When HgTaF6 [P-1] is calculated with DD-r2SCANH with spin-orbit coupling, the calculated band-gap energy is 6.90 eV.

When Sr3Fe4O9 [Im-3] is calculated with r2SCAN+U, the calculated band-gap energy is 2.54 eV.

We ran r2SCAN on Sr3AsN [Pnma] and found that its calculated band-gap energy is 1.17 eV.

We ran r2SCAN+rVV10 on InGa3S6 [Pc] and found that its calculated band-gap energy is 2.12 eV.

When Cu3InO6 [Cm] is calculated with r2SCAN, the calculated band-gap energy is 0.00 eV.

When perovskite LaInO3 is calculated with HSE06, the calculated band-gap energy is 4.31 eV.

When AcBN2 [P-1] is calculated with r2SCAN+rVV10, the calculated band-gap energy is 2.40 eV.

We ran r2SCAN on YCrS3 [Pnma] and found that its calculated band-gap energy is 0.87 eV.

When ZrTi3C2 [P-3m1] is calculated with r2SCAN, the calculated band-gap energy is 0.00 eV.

When Ga5C4 [C2] is calculated with r2SCAN, the calculated band-gap energy is 0.00 eV.

We ran r2SCAN on Sr2Y2Se5 [Pbam] and found that its calculated band-gap energy is 1.96 eV.

When CaY4Zn5 [P4/mmm] is calculated with r2SCAN, the calculated band-gap energy is 0.00 eV.

When Na2W4O13 [P-1] is calculated with HSEsol, the calculated band-gap energy is 4.51 eV.

When NaCaBiO4 [P4122] is calculated with HSE06, the calculated band-gap energy is 3.02 eV.

We ran r2SCAN+rVV10 on ScP3N6 [Pca21] (nonmagnetic calculation) and found that its calculated band-gap energy is 3.11 eV.

We ran r2SCAN on WNiCu2 [P4/nmm] and found that its calculated band-gap energy is 0.00 eV.